Calculated properties

With r2SCAN with HSE06 band edges, we obtain for a Mg substitutional on Al in monoclinic Al₇InN₈ (space group Cm) (atomically ordered alloy, substitution at the 2a Wyckoff site, 4 neighbouring N atoms, average site–N distance 1.91 Å, atoms exchanged with the pure elements) (remark: not checked against measurements) a defect formation energy with EF halfway between the VBM and CBM of 1.90 eV and a stable charge state q at midgap EF of -1 e.
With r2SCAN+rVV10 with HSE06 band edges, we obtain for a Gd substitutional on In in InP (indium phosphide) (each chemical potential set to the energy per atom of the pure element) (remark: the guest's 4f shell is frozen; not checked against measurements) a defect formation energy with EF halfway between the VBM and CBM of -1.23 eV and a stable charge state q at midgap EF of 0.00 e.
With r2SCAN with HSE06 band edges, we obtain for Re on In's site in bixbyite In2O3 (space group Ia-3) (on the 24d site with 6 O neighbours at a mean 2.19 Å, with the pure elements as reservoirs) (remark: a lower state may be missing; not checked against measurements) a defect formation energy with EF halfway between the VBM and CBM of -1.26 eV and a stable charge state q at midgap EF of 3 e.
Calculations on a Fe substitutional on Cd in zinc-blende cadmium sulfide (each chemical potential set to the energy per atom of the pure element) with r2SCAN with HSE06 band edges (remark: not checked against measurements) yield a defect formation energy with EF halfway between the VBM and CBM of 0.68 eV and a stable charge state q at midgap EF of 1 e.
With hybrid DFT (HSE06), we obtain for Ge on W's site in 2H-WSe2 (space group P63/mmc) (with the pure elements as reservoirs) (remark: a hybrid suits this metal reservoir poorly; not checked against measurements) a defect formation energy with EF halfway between the VBM and CBM of 4.35 eV, a stable charge state q at midgap EF of -1 e, a formation energy E_f of the defect with charge -1 for a Fermi level at the top of the valence band of 5.11 eV and a formation energy E_f of the defect with charge -2 for a Fermi level at the top of the valence band of 6.03 eV.
Calculations on a Ni substitutional on Al in monoclinic Al₇GaN₈ (space group Cm) (atomically ordered alloy, substitution at the 2a Wyckoff site, 4 neighbouring N atoms, average site–N distance 1.90 Å, atoms exchanged with the pure elements) with rev-vdW-DF2 with HSE06 band edges (remark: not checked against measurements) yield a defect formation energy with EF halfway between the VBM and CBM of 5.28 eV and a stable charge state q at midgap EF of 0.00 e.
Calculations on a Ba substitutional on Ga in beta-gallium oxide (space group C2/m) (at the 4i position with 4 O nearest neighbours, average bond length 1.85 Å, with elemental reservoirs) with r2SCAN with HSE06 band edges (remark: not converged with the cell's size; not checked against measurements) yield a defect formation energy with EF halfway between the VBM and CBM of 3.24 eV and a stable charge state q at midgap EF of -1 e.
Calculations on interstitial Ru in GaP (gallium phosphide) (each chemical potential set to the energy per atom of the pure element) with hybrid DFT (HSE06) (remark: a lower state may be missing; a hybrid suits this metal reservoir poorly; not checked against measurements) yield a defect formation energy with EF halfway between the VBM and CBM of 2.68 eV, a stable charge state q at midgap EF of 0.00 e, a formation energy E_f of the defect with charge +2 for a Fermi level at the top of the valence band of 1.26 eV, a formation energy E_f of the defect with charge +1 for a Fermi level at the top of the valence band of 1.73 eV, a formation energy E_f of the defect with charge 0 for a Fermi level at the top of the valence band of 2.68 eV and a formation energy E_f of the defect with charge -2 for a Fermi level at the top of the valence band of 6.59 eV.
Calculations on C on Ta's site in ferroelectric LiTaO3 (space group R3c) (with the pure elements as reservoirs) with rev-vdW-DF2 with HSE06 band edges (remark: not checked against measurements) yield a defect formation energy with EF halfway between the VBM and CBM of 7.72 eV and a stable charge state q at midgap EF of -1 e.
With hybrid DFT (HSE06), we obtain for interstitial H in rhombohedral ZnInGaO₄ (indium gallium zinc oxide) (space group R3m) (each chemical potential set to the energy per atom of the pure element) (remark: a lower state may be missing; not checked against measurements) a defect formation energy with EF halfway between the VBM and CBM of -0.88 eV, a stable charge state q at midgap EF of 1 e and a formation energy E_f of the defect with charge +1 for a Fermi level at the top of the valence band of -2.40 eV.
With rev-vdW-DF2 with HSE06 band edges, we obtain for interstitial F in t-zirconia (each chemical potential set to the energy per atom of the pure element) (remark: a lower state may be missing; not checked against measurements) a defect formation energy with EF halfway between the VBM and CBM of -1.47 eV and a stable charge state q at midgap EF of -1 e.
Calculations on interstitial As in FeSi-type ruthenium monosilicide (each chemical potential set to the energy per atom of the pure element) with rev-vdW-DF2 with HSE06 band edges (remark: an unsure finite-size correction; not converged with the cell's size; a lower state may be missing; the guest may have taken a host atom's site; not checked against measurements) yield a defect formation energy with EF halfway between the VBM and CBM of 6.45 eV and a stable charge state q at midgap EF of 1 e.
With rev-vdW-DF2 with HSE06 band edges, we obtain for a Ta substitutional on Ge in quartz-type germanium dioxide (each chemical potential set to the energy per atom of the pure element) (remark: not checked against measurements) a defect formation energy with EF halfway between the VBM and CBM of -4.29 eV and a stable charge state q at midgap EF of 1 e.
Calculations on a W substitutional on Ga in CuAu-ordered AlGaAs₂ (space group P4̄m2) (ordered structure, atoms exchanged with the bulk elements) with r2SCAN with HSE06 band edges (remark: not checked against measurements) yield a defect formation energy with EF halfway between the VBM and CBM of 3.51 eV and a stable charge state q at midgap EF of 1 e.
With hybrid DFT (HSE06), we obtain for a Mn substitutional on Ga in GaAs (gallium arsenide) (each chemical potential set to the energy per atom of the pure element) (remark: a hybrid suits this metal reservoir poorly; not checked against measurements) a defect formation energy with EF halfway between the VBM and CBM of 0.04 eV, a stable charge state q at midgap EF of -1 e, a formation energy E_f of the defect with charge 0 for a Fermi level at the top of the valence band of 0.50 eV and a formation energy E_f of the defect with charge -1 for a Fermi level at the top of the valence band of 0.72 eV.
With hybrid DFT (HSE06), we obtain for a Mo substitutional on Al in α-aluminum fluoride (space group R3̄c) (each chemical potential set to the energy per atom of the pure element) (remark: a hybrid suits this metal reservoir poorly; not checked against measurements) a defect formation energy with EF halfway between the VBM and CBM of 5.40 eV, a stable charge state q at midgap EF of 0.00 e, a formation energy E_f of the defect with charge +3 for a Fermi level at the top of the valence band of -1.97 eV, a formation energy E_f of the defect with charge +2 for a Fermi level at the top of the valence band of -1.38 eV, a formation energy E_f of the defect with charge +1 for a Fermi level at the top of the valence band of 0.91 eV and a formation energy E_f of the defect with charge 0 for a Fermi level at the top of the valence band of 5.40 eV.
Calculations on interstitial Cl in c-boron arsenide (each chemical potential set to the energy per atom of the pure element) with r2SCAN with HSE06 band edges (remark: a lower state may be missing; not checked against measurements) yield a defect formation energy with EF halfway between the VBM and CBM of 6.45 eV and a stable charge state q at midgap EF of 1 e.
With r2SCAN with HSE06 band edges, we obtain for interstitial Mg in rhombohedral lithium niobate (space group R3c) (each chemical potential set to the energy per atom of the pure element) (remark: a lower state may be missing; the guest may have taken a host atom's site; not checked against measurements) a defect formation energy with EF halfway between the VBM and CBM of -4.41 eV and a stable charge state q at midgap EF of 2 e.
With rev-vdW-DF2 with HSE06 band edges, we obtain for Pt on B's site in h-BN (space group P63/mmc) (with the pure elements as reservoirs) (remark: not converged with the cell's size; not checked against measurements) a defect formation energy with EF halfway between the VBM and CBM of 8.94 eV and a stable charge state q at midgap EF of 0.00 e.
Calculations on a Ba substitutional on C in 4H-silicon carbide (Wyckoff position 2b, coordinated by 4 Si at an average distance of 1.88 Å, chemical potentials referenced to the elemental phases (Δμi = 0)) with r2SCAN with HSE06 band edges (remark: not converged with the cell's size; not checked against measurements) yield a defect formation energy with EF halfway between the VBM and CBM of 12.27 eV and a stable charge state q at midgap EF of 2 e.
With r2SCAN with HSE06 band edges, we obtain for interstitial F in orthorhombic Si₂CN₄ (silicon carbodiimide nitride) (space group Aea2) (each chemical potential set to the energy per atom of the pure element) (remark: a lower state may be missing; not checked against measurements) a defect formation energy with EF halfway between the VBM and CBM of -2.25 eV and a stable charge state q at midgap EF of -1 e.
Calculations on a Fe substitutional on Sr in cubic strontium titanate (space group Pm3̄m) (each chemical potential set to the energy per atom of the pure element) with r2SCAN with HSE06 band edges (remark: not checked against measurements) yield a defect formation energy with EF halfway between the VBM and CBM of 5.09 eV and a stable charge state q at midgap EF of 1 e.
With rev-vdW-DF2 with HSE06 band edges, we obtain for a Ni substitutional on Mo in 2H-molybdenum disulfide (space group P6₃/mmc) (each chemical potential set to the energy per atom of the pure element) (remark: a lower state may be missing; not checked against measurements) a defect formation energy with EF halfway between the VBM and CBM of 4.43 eV and a stable charge state q at midgap EF of -1 e.
With hybrid DFT (HSE06), we obtain for interstitial Cu in ZnO (zinc oxide) (each chemical potential set to the energy per atom of the pure element) (remark: a lower state may be missing; not checked against measurements) a defect formation energy with EF halfway between the VBM and CBM of 1.92 eV, a stable charge state q at midgap EF of 1 e, a formation energy E_f of the defect with charge +2 for a Fermi level at the top of the valence band of 0.07 eV and a formation energy E_f of the defect with charge +1 for a Fermi level at the top of the valence band of 0.64 eV.